DFT results

With LAK on r2SCAN geometries, we obtain for an O atom (bonded to 3 Ga; 3.60 Å from the defect) at interstitial H (charge -1; as a hydroxyl; nearest metals Ga at 2.6 Å, Ga at 2.6 Å, In at 2.6 Å, Ga at 2.6 Å and In at 2.7 Å) in amorphous In-Ga-Zn oxide (In:Ga:Zn = 3:2:1) (remark: such values missed their lab check; a learned potential made the glass; it may ionize in a larger cell; metals trap two of the electrons, and in HSE06 such forms are almost never as stable as charge +1) a ¹⁷O quadrupolar coupling constant C_Q of 5.73 MHz.
Calculations on zinc replacing silicon (Zn_Si) in 3C-silicon carbide (3C polytype, charge 0, spin 1, about C3v symmetry, nucleus: Si with 4 C at 1.87 to 1.90 Å, 1.87 Å from the atom with the most spin, mean of 6 alike) with PBEsol on HSE06 geometries (remark: the isotropic part lacks core polarization) yield a Si-29 contact hyperfine constant of 5.55 MHz and a ²⁹Si anisotropic HFCC A_aniso (A∥ = A_iso + 2A_aniso) of -0.71 MHz.
Calculations on niobium replacing hafnium adjacent to hydrogen at an interstitial site (Nb_Hf–Hᵢ) in m-hafnium oxide (total magnetic moment 0 μB for q = 0 and 1 μB for q = -1) with HISS (remark: the host also self-traps holes; such values missed their lab check) yield a luminescence band width at 0 K for capture of a hole by the defect with charge -1 of 0.55 eV.
With RPBE, we obtain for an isolated Cr adatom on Ru(101̄0) (remark: the same calculation in r2SCAN+rVV10 missed its lab check on barriers; the slab's magnetism may be an artefact) a ΔE_hop, easy direction of 0.150 eV and a ΔE_hop, second easiest direction of 0.869 eV.
With DD-r2SCAN, we obtain for niobium replacing gallium (Nb_Ga) in gallium nitride (lowest-energy structure taken separately for each charge) (remark: not checked against measurements) a relaxation volume in charge state +2 with the Fermi level at the valence band maximum of 6.5 Å^3, a relaxation volume (charge state +2, electron reservoir at the CBM) of 18.6 Å^3, a dΔE_f/dε for (001) in-plane biaxial strain (positive in tension), q = +2, εF = 0 at the VBM of -219 meV/% and a dE_f/dε (uniaxial stress ∥ [100], tensile ε > 0, q = +2, EF = E_VBM) of -74 meV/%.
Calculations on indium replacing zinc adjacent to hydrogen at an interstitial site (In_Zn–Hᵢ) in zinc selenide (net charge 0 e) with DFT (r2SCAN) yield an average net Bader charge of 3 selenium atoms at a distance of 2.7 Å from the defect centre of -0.81 e, an average net Bader charge of 3 zinc atoms at a distance of 2.9 Å from the defect centre of 0.83 e, an average net Bader charge of 3 selenium atoms at a distance of 3.5 Å from the defect centre of -0.79 e, a Bader effective charge of an individual Se atom at a distance of 3.7 Å from the defect center of -0.81 e, an average net Bader charge of 4 zinc atoms at a distance of 4.4 Å from the defect centre of 0.80 e and an average net Bader charge of 2 selenium atoms at a distance of 4.7 Å from the defect centre of -0.80 e.
Calculations on an O atom (of a hydroxyl; neighbours Zn at 2.02 Å (which has 4 O), In at 2.19 Å (5 O), In at 2.35 Å (6 O); H at 0.988 Å; 0.99 Å from the defect) at two interstitial H from a split H2 (charge 0; as one H on metal and a hydroxyl; the metals nearest to either H are In at 1.8 Å, Zn at 2.3 Å, In at 2.6 Å, In at 2.8 Å and In at 3.2 Å) in a-In-Zn-O (cation ratio In:Zn = 5:1) with DFT (r2SCAN) (remark: not checked against measurements; a learned potential made the glass; with the core hole its sign may differ) yield an O 1s binding energy shift without final-state effects, relative to the O average in the defect-free film of 0.47 eV and an initial-state O 1s core-level shift (CLS) from the same atom's binding energy in the pristine structure of 1.15 eV.
With DFT (r2SCAN), we obtain for an O atom (bonded to 1 In and 3 Zn at 1.98 to 2.18 Å) in a-In-Zn-O (cation ratio In:Zn = 1:2) (melt-quench model no. 3, without defects) (remark: such values missed their lab check; a learned potential made the glass) a ¹⁷O quadrupolar coupling constant C_Q of -2.16 MHz and an asymmetry parameter η of the electric field gradient tensor of 0.59.